intermetallic TiVAl2 (I4/mmm, No. 139), (100) slab by PBEsol -> work function 4.2 eV
La2Bi (I4/mmm), (112) surface by r2SCAN+rVV10 -> surface energy 0.9 J m-2
barium lead fluoride (BaPb2F6) (I4/mmm, No. 139), metal: La by r2SCAN+U -> lower limit of the electrochemical stability window vs. La 2.21 V, specific capacity for the first step of reduction by lanthanum 91 mAh/g
lead titanium oxide (PbTi2O6) (P-31m, No. 162) by r2SCAN+rVV10 -> cell volume per atom 11 A^3/atom
Zn11SnTe8Se4 (P1) by HSE06 -> calculated direct band gap 2.19 eV
Si8O17 (Cmm2, No. 35) by r²SCAN -> net magnetic moment μ 0.0 Bohr magnetons per atom
CaMg15Ge16AsN31 (P1, No. 1) by r²SCAN -> crystal density 4.44 g cm⁻³, energy relative to competing phases 59 meV/atom, cohesive energy of the solid 4.44 eV/atom
Ba3GaN3 (P63/m) by HSE06 -> calculated direct band gap 1.29 eV
CuMg4Zn12Be2AlTe20 (I-4, No. 82), lithium-for-zinc substitution by the study of a defect (r2SCAN, against HSE06's band edges, with one trapped carrier's self-interaction removed) -> ΔEf of the defect at midgap under optimal growth conditions for its formation -0.19 eV
NaBaPd (Pnma) by r²SCAN -> modulus of rigidity (G) 13 GPa, elastic modulus 33 GPa
antiperovskite Sr3BiN by r²SCAN -> heat of formation -1.1 eV/atom
Mg3FeSi4O12 (Pm) by r2SCAN+U -> crystal density 4.38 g cm⁻³, energy relative to competing phases 217 meV/atom
AgBe4SbO7 (P6_3mc, No. 186) by r²SCAN -> cell volume per atom 9 A^3/atom
AgCuHgSnS4 (I-4, No. 82) by r²SCAN -> K0 64 GPa
Ba9Zr8TeO27 (Cm) by HSE06 -> calculated bandgap energy 2.6 eV
cesium tantalum antimonide (CsTaSb2) (I-42d, No. 122), (101) slab by r2SCAN+rVV10 (remark: perhaps lowered by a distortion) -> surface energy 0.4 J m-2
tantalum niobium oxide (TaNbO5) (Cc, No. 9) by r2SCAN+rVV10 -> cell volume per atom 12 A^3/atom
lanthanum ruthenium germanide (LaRu2Ge2) (I4/mmm, No. 139) by r²SCAN -> K0 124 GPa
lead(IV) oxide (Pbca, No. 61) by r²SCAN -> crystal density 10.46 g cm⁻³, energy relative to competing phases 38 meV/atom, cohesive energy of the solid 3.76 eV/atom; vs expt.: PbO2 (P42/mnm): density 9.64 g/cm³ (298 K), cohesive energy 3.34 eV per atom (heats of formation)
thallium gadolinium oxide (TlGd9O14) (R3m, No. 160) by r²SCAN -> net magnetic moment μ 0.0 Bohr magnetons per atom
intermetallic Tc3Co (P6_3/mmc, No. 194) by OFR2 -> heat of formation -0.1 eV/atom
nickel germanide (Ni3Ge2) (Pnma, No. 62), (001) slab, slab: large by RPBE -> RPBE ΔE_ads(*H) -0.48 eV, RPBE ΔE_ads(*Cl) -0.76 eV, ΔE_H* − ΔE_Cl* (RPBE) 0.28 eV
gallium monoxide (Pbca, No. 61) by rev-vdW-DF2 -> heat of formation -1.7 eV/atom
Sr4Bi2O (I4/mmm) by r²SCAN -> crystal density 5.88 g cm⁻³, energy relative to competing phases -65 meV/atom, cohesive energy of the solid 3.79 eV/atom
(As4SeS2)(As4S3)2 (Cm, No. 8) by an optimally tuned hybrid (PBE-based) -> tuned amount of Fock exchange in the short range 31.5 %, mean-square spread of the Wannier orbital chosen for optimal tuning 4.10 Å²
cadmium beryllium sulfide (CdBe3S4) (P2_1, No. 4) by r2SCAN+rVV10 -> K0 88 GPa
BaTbCuSeS2 (Cmcm, No. 63), (130) slab by r²SCAN -> surface energy 0.5 J m-2
Zr15N16 (P-1) by r²SCAN -> net magnetic moment μ 0.0 Bohr magnetons per atom
rubidium cadmium arsenide (RbCdAs) (P6_3/mmc, No. 194) by r²SCAN -> K0 29 GPa
intermetallic Mn2FeOs5 (Amm2, No. 38), (100) slab, slab: large by r²SCAN -> r²SCAN adsorption energy of N -1.47 eV, r²SCAN adsorption energy of O -0.86 eV, r²SCAN adsorption energy difference ΔE_N* − ΔE_O* -0.61 eV
sodium calcium tantalum oxide (Na3Ca2TaO6) (Fddd, No. 70), (103) slab by RPBE -> RPBE ΔE_ads(*H) 0.56 eV
copper molybdenum telluride (CuMo6Te8) (P-1, No. 2) by r²SCAN -> crystal density 7.44 g cm⁻³, cohesive energy of the solid 3.94 eV/atom, density of states at the Fermi level 0.456 per eV per atom